DFT results

Q: What does r2SCAN give for a (011) slab of MoCd7As16 [I222]?
A: The surface energy γ is 0.48 J/m^2.

Q: What does r2SCAN give for a (001) slab of Mg2TaBO6 [Pnma]?
A: The surface energy γ is 1.28 J/m^2.

Q: What does r2SCAN give for the (023) surface of Mg2Ni3Pt [Cmcm]?
A: The surface energy γ is 1.69 J/m^2.

Q: What does r2SCAN give for a (100) slab of Zn24Se6S17 [Pm]?
A: The surface energy γ is 0.50 J/m^2.

Q: What does r2SCAN give for a (0001) slab of Cu3In(BO3)2 [R-3]?
A: The surface energy γ is 0.82 J/m^2.

Task: estimate the r2SCAN result for a (11-26) slab of h-BaTiO3.
Answer: surface energy γ 1.23 J/m^2

Task: estimate the r2SCAN+rVV10 result for a (001) slab of Ba2AgO3 [Immm].
Answer: surface energy γ 0.70 J/m^2

Task: estimate the r2SCAN result for the (001) surface of SrPd3O6 [Cmmm].
Answer: surface energy γ 1.09 J/m^2

Q: What does r2SCAN give for a (015) slab of Na4Zn3S5 [Pnma]?
A: The surface energy γ is 0.48 J/m^2.

Q: What does r2SCAN give for the (123) surface of Ag2HgSiO4 [I-4]?
A: The surface energy γ is 0.56 J/m^2.

Q: What does r2SCAN give for a (221) slab of Zr4Pt5Sn4 [P-43m]?
A: The surface energy γ is 1.53 J/m^2.

Task: estimate the PBEsol result for the (201) surface of HgRhSiO4(OH) [Pnma] (remark: perhaps lowered by a distortion).
Answer: surface energy γ 0.97 J/m^2

Task: estimate the r2SCAN result for a (001) slab of Mg3Ni3Al2 [P4/mmm] (NSP calculation).
Answer: surface energy γ 0.70 J/m^2

Q: What does r2SCAN give for a (10-17) slab of Ca2NBr [R-3m]?
A: The surface energy γ is 0.56 J/m^2.

Q: What does PBEsol give for a (11-21) slab of La3Y3IrGa2 [P-62m]?
A: The surface energy γ is 1.02 J/m^2.

Task: estimate the r2SCAN+rVV10 result for a (11-20) slab of In2GaAlN4 [R3m].
Answer: surface energy γ 1.63 J/m^2